Calculated properties

Q: What does r²SCAN give for Rh2In2Ga intermetallic [P4/mbm]?
A: The σ_abs/V for a small spherical nanoparticle in water at λ = 400–700 nm is 17 μm²/μm³ and the σ_abs/V for a small spherical nanoparticle in water at λ = 700–1350 nm is 8.1 μm²/μm³.

Task: estimate the r2SCAN+rVV10 result for barium magnesium bismuth antimonide (BaMgBiSb) [I4/mmm].
Answer: σ_abs/V for a small spherical nanoparticle in water at λ = 400–700 nm 8.8 μm²/μm³ and σ_abs/V for a small spherical nanoparticle in water at λ = 700–1350 nm 17 μm²/μm³

Task: estimate the r²SCAN result for molybdenum phosphide (Mo8P5) [Pm].
Answer: σ_abs/V for a small spherical nanoparticle in water at λ = 400–700 nm 10 μm²/μm³ and σ_abs/V for a small spherical nanoparticle in water at λ = 700–1350 nm 4.0 μm²/μm³

Task: estimate the r²SCAN result for Ti3Ni3Pd intermetallic [P63/m].
Answer: σ_abs/V for a small spherical nanoparticle in water at λ = 400–700 nm 9.8 μm²/μm³ and σ_abs/V for a small spherical nanoparticle in water at λ = 700–1350 nm 4.0 μm²/μm³

Task: estimate the r²SCAN result for CoPd2Cu intermetallic [R-3m].
Answer: σ_abs/V for a small spherical nanoparticle in water at λ = 400–700 nm 15 μm²/μm³ and σ_abs/V for a small spherical nanoparticle in water at λ = 700–1350 nm 3.8 μm²/μm³

Q: What does r²SCAN give for Sr2In3Sn [Cm]?
A: The σ_abs/V for a small spherical nanoparticle in water at λ = 400–700 nm is 13 μm²/μm³ and the σ_abs/V for a small spherical nanoparticle in water at λ = 700–1350 nm is 4.9 μm²/μm³.

Task: estimate the r²SCAN result for Ti2MnCo intermetallic [Fm-3m].
Answer: σ_abs/V for a small spherical nanoparticle in water at λ = 400–700 nm 7.6 μm²/μm³ and σ_abs/V for a small spherical nanoparticle in water at λ = 700–1350 nm 3.8 μm²/μm³

Task: estimate the r²SCAN result for Ni8Ge2Si [Immm].
Answer: σ_abs/V for a small spherical nanoparticle in water at λ = 400–700 nm 22 μm²/μm³ and σ_abs/V for a small spherical nanoparticle in water at λ = 700–1350 nm 4.0 μm²/μm³

Q: What does r²SCAN give for ZrNbCo intermetallic [Fmmm]?
A: The σ_abs/V for a small spherical nanoparticle in water at λ = 400–700 nm is 11 μm²/μm³ and the σ_abs/V for a small spherical nanoparticle in water at λ = 700–1350 nm is 3.4 μm²/μm³.

Q: What does r²SCAN give for TaNb14Rh intermetallic [Cmmm]?
A: The σ_abs/V for a small spherical nanoparticle in water at λ = 400–700 nm is 13 μm²/μm³ and the σ_abs/V for a small spherical nanoparticle in water at λ = 700–1350 nm is 3.5 μm²/μm³.

Q: What does r²SCAN give for strontium iridium germanide (SrIrGe) [P63/mmc]?
A: The σ_abs/V for a small spherical nanoparticle in water at λ = 400–700 nm is 17 μm²/μm³ and the σ_abs/V for a small spherical nanoparticle in water at λ = 700–1350 nm is 6.7 μm²/μm³.

Q: What does r²SCAN give for barium copper phosphide (BaCu2P2) [I4/mmm]?
A: The σ_abs/V for a small spherical nanoparticle in water at λ = 400–700 nm is 12 μm²/μm³ and the σ_abs/V for a small spherical nanoparticle in water at λ = 700–1350 nm is 3.1 μm²/μm³.

Q: What does r²SCAN give for yttrium rhodium silicide (YRh5Si2) [Immm]?
A: The σ_abs/V for a small spherical nanoparticle in water at λ = 400–700 nm is 15 μm²/μm³ and the σ_abs/V for a small spherical nanoparticle in water at λ = 700–1350 nm is 4.7 μm²/μm³.

Task: estimate the r²SCAN result for AcGa intermetallic [Cmcm].
Answer: σ_abs/V for a small spherical nanoparticle in water at λ = 400–700 nm 14 μm²/μm³ and σ_abs/V for a small spherical nanoparticle in water at λ = 700–1350 nm 5.6 μm²/μm³

Task: estimate the r²SCAN result for Ti2Ni4GaAl [P4/mmm].
Answer: σ_abs/V for a small spherical nanoparticle in water at λ = 400–700 nm 10 μm²/μm³ and σ_abs/V for a small spherical nanoparticle in water at λ = 700–1350 nm 7.5 μm²/μm³

Task: estimate the r²SCAN result for La3NiRh intermetallic [C2/m].
Answer: σ_abs/V for a small spherical nanoparticle in water at λ = 400–700 nm 17 μm²/μm³ and σ_abs/V for a small spherical nanoparticle in water at λ = 700–1350 nm 5.6 μm²/μm³

Task: estimate the r²SCAN result for CaMn2Ga9 intermetallic [P6/mmm].
Answer: σ_abs/V for a small spherical nanoparticle in water at λ = 400–700 nm 9.2 μm²/μm³ and σ_abs/V for a small spherical nanoparticle in water at λ = 700–1350 nm 3.7 μm²/μm³

Task: estimate the r²SCAN result for Nb6InSn intermetallic [Pm-3].
Answer: σ_abs/V for a small spherical nanoparticle in water at λ = 400–700 nm 11 μm²/μm³ and σ_abs/V for a small spherical nanoparticle in water at λ = 700–1350 nm 4.4 μm²/μm³

Task: estimate the r²SCAN result for Ta4W3Pd intermetallic [Pmmm].
Answer: σ_abs/V for a small spherical nanoparticle in water at λ = 400–700 nm 13 μm²/μm³ and σ_abs/V for a small spherical nanoparticle in water at λ = 700–1350 nm 3.6 μm²/μm³

Task: estimate the r²SCAN result for ordered Au3In0.5Ga0.5 [P4/mmm].
Answer: σ_abs/V for a small spherical nanoparticle in water at λ = 400–700 nm 23 μm²/μm³ and σ_abs/V for a small spherical nanoparticle in water at λ = 700–1350 nm 2.9 μm²/μm³

Q: What does r2SCAN+rVV10 give for Sc2PTe2 [R-3m]?
A: The σ_abs/V for a small spherical nanoparticle in water at λ = 400–700 nm is 16 μm²/μm³ and the σ_abs/V for a small spherical nanoparticle in water at λ = 700–1350 nm is 10 μm²/μm³.

Task: estimate the r²SCAN result for VGa [P4/mmm].
Answer: σ_abs/V for a small spherical nanoparticle in water at λ = 400–700 nm 10 μm²/μm³ and σ_abs/V for a small spherical nanoparticle in water at λ = 700–1350 nm 5.5 μm²/μm³

Q: What does r²SCAN give for FeRh4ZnAl2 intermetallic [P4/mmm]?
A: The σ_abs/V for a small spherical nanoparticle in water at λ = 400–700 nm is 12 μm²/μm³ and the σ_abs/V for a small spherical nanoparticle in water at λ = 700–1350 nm is 4.9 μm²/μm³.

Q: What does r²SCAN give for titanium platinum nitride (Ti3PtN) [Imma]?
A: The σ_abs/V for a small spherical nanoparticle in water at λ = 400–700 nm is 13 μm²/μm³ and the σ_abs/V for a small spherical nanoparticle in water at λ = 700–1350 nm is 4.9 μm²/μm³.